PBEsol predicts that a gallium substitutional on aluminum (site 1 of 3) in intermetallic Ca₂MgAu₃Al₄ [C222, No. 21] (substitution level 1/12) (remark: doubtful: it relaxed to a cell whose proportions differ from the given one's by over 8%) has a D(E) averaged from about 0.4 eV below to about 0.4 eV above EF of 0.494 states/eV per atom.